Calculated properties

crystal, space group, system, method, remark, result
oxygen interstitial near the heterointerface of an amorphous HfO2 film on amorphous Al2O3, -, "interface 1, depth 4.9 Å into a-Al2O3, CN(Al) = 2 and CN(O) = 1 for charge 0, CN(Al) = 3 for charge -2", HISS, one site in one model; shallow levels aren't counted; the defect moves or rebonds away from this site; its depth differs with its charge, equilibrium trap charge state with EF at Ev of a-HfO2 0.00 e; most stable charge state when EF lies at the CBM of a-HfO2 -2 e
Co, "Fm-3m, cubic", "adsorbed O* on the (111) facet, fcc-site O* at the step with bonds to 2 Co(edge) and 1 Co(terrace), 1 O* per 7.3 Å of close-packed B step (triangular microfacet), unreconstructed vicinal (332), 11.3 Å terraces", GGA-PBEsol, -, "O site moment, m(O) 0.1 μB"
Ir_i in amorphous GeO2, -, "total charge +3, EF halfway between the band edges, sample mean over cells with the metal at each cell's lowest-energy site", r²SCAN, not checked against measurements; a learned potential made the glass, solution energy with bulk iridium as the reference state 5.03 eV; formation energy with μ_Ir set to the energy of an isolated Ir atom -2.07 eV
glassy InGaZnO4, -, "In atom (bonded to 6 O; 3.56 Å from the defect) at an O vacancy with one H 2.3 Å away (charge +1; as H on metal; the missing O was bonded to 1 In, 1 Ga and 2 Zn; the metals nearest to the vacant site are Ga at 2.0 Å, Zn at 2.2 Å, Zn at 2.4 Å, In at 3.0 Å and Ga at 3.1 Å)", r²SCAN, "not checked against measurements; a learned potential made the glass; without the cell's charged background, about 0.2 eV higher per unit of positive charge; with the core hole its sign may differ", "initial-state ΔBE(In 1s) vs. the In mean in the defect-free film -0.15 eV; initial-state contribution to the In 1s binding energy shift, referenced to the same atom with no defect present -0.09 eV"
amorphous phase of In-Ga-Zn-O with 1:4:1 cation stoichiometry, -, "In atom (neighbours O at 2.05, 2.08, 2.13, 2.22, 2.33 and 2.40 Å; nearest metal Ga at 3.06 Å), melt-quench model no. 5, without defects", HSE06 ΔSCF on r2SCAN geometries, not checked against measurements; a learned potential made the glass, In 3d core-level binding energy shift relative to the In average in the defect-free film 0.15 eV
In-Ga-O in the amorphous phase (In:Ga at. ratio 2:1), -, "O atom (bonded to 3 In and 1 Ga; 3.17 Å from the defect) at interstitial H (charge +1; as a hydroxyl; nearest metals In at 2.6 Å, Ga at 2.6 Å, In at 2.7 Å, In at 2.8 Å and In at 3.5 Å)", LAK on r2SCAN geometries, "such values missed their lab check; a learned potential made the glass; the sign means little, as η is near 1", C_Q (e²qQ/h) of ¹⁷O -2.00 MHz
amorphous In-Zn oxide (In:Zn = 2:1), -, "O atom (bonded to 1 In and 2 Zn; 3.84 Å from the defect) at interstitial H (charge +1; as a hydroxyl; nearest metals In at 2.6 Å, In at 2.7 Å, In at 3.0 Å, In at 3.1 Å and In at 3.1 Å)", LAK on r2SCAN geometries, such values missed their lab check; a learned potential made the glass; includes a lasting rearrangement of the glass, C_Q (e²qQ/h) of ¹⁷O 1.68 MHz
bixbyite In2O3, Ia-3, "N on O's site next to Si on In's site, charge +4, C1 symmetry, local vibrational mode: the highest of 6 found about its light atoms, shared by the defect's Si and N", r²SCAN, "its lab check passed, but had no case like this; the defect has a further local mode, which wasn't calculated", harm. freq. 992 cm^-1; harmonic wavenumber for ²⁸Si → ³⁰Si isotopic substitution at the Si atom of the defect 988 cm^-1; harmonic frequency ω with nitrogen-15 substituted for the defect's nitrogen-14 atom 968 cm^-1
monoclinic HfO2, "P21/c, monoclinic", "complex of S at the O position and Ca at the Hf position, charge +2, at a 3-fold site of O, C1 symmetry, atom: the defect's S, with 2 O, 4 Hf and 1 Ca as neighbours", PBEsol at r2SCAN's lattice, -, Einstein frequency along the stiffest axis (all other atoms fixed) 525 cm^-1
bare β-Si3N4(10-10), -, "N atom (bonded to 3 H, and to Si of the surface) of intact adsorbed NH3, coverage 0.76 per nm²", HSE06 ΔSCF on r2SCAN+rVV10 geometries, not checked against measurements, nitrogen 1s core-electron binding energy shift (ΔCEBE) from N bonded to 3 H in gaseous NH3 3.56 eV
amorphous In-Ga-Zn oxide (In:Ga:Zn = 2:1:3), -, "Ga atom (bonded to 5 O; to 4 O without the defect; 3.79 Å from the defect) at interstitial H (charge +1; as a hydroxyl; nearest metals Zn at 2.4 Å, Zn at 2.5 Å, In at 2.5 Å, Ga at 2.7 Å and In at 2.7 Å)", r²SCAN, "not checked against measurements; a learned potential made the glass; includes a lasting rearrangement of the glass; without the cell's charged background, about 0.2 eV higher per unit of positive charge; with the core hole its sign may differ", "initial-state ΔBE(Ga 1s) vs. the Ga mean in the defect-free film 0.10 eV; initial-state contribution to the Ga 1s binding energy shift, referenced to the same atom with no defect present 0.07 eV"
2×1-reconstructed (100) face of silicon with each row consisting of identically oriented NH2–Si–Si–H dimers, -, "band of the C-C stretch of CH3 bonded to C (mixed with the N-C stretch of CH2 bonded to C and N; the lower in wavenumber of 2 such; 2 modes per cell) at the reacting site after the step N-H* + Hf(NEtMe)4 → N-Hf(NEtMe)3* + HNEtMe, A_cell = 1.2 nm²", r2SCAN+rVV10, the product may have lower forms, harmonic vibrational frequency (intensity-weighted average) 883 cm^-1; harmonic vibrational frequency upon H-to-D isotopic substitution 732 cm^-1